## KMnS2 (C2/c), (001) surface, 7.3 Å thick film
RPBE+U results
net moment: 1.00 μB/atom

## CdMnTe2 (P-3m1)
DFT (PBEsol) results
net moment: 1.18 μB/atom

## BeFeCo2 (Fm-3m)
WC results
net moment: 1.07 μB/atom

## AlB2-type chromium diboride, (11-20) surface, 5.9 Å thick film
DFT (r2SCAN) results
net moment: 0.14 μB/atom